First-principles data

crystal  space group  case  theory  hole mass (harmonic mean over directions) [m_e]
C8H9NOS  P-1  at 1.5 GPa  rVV10  2.382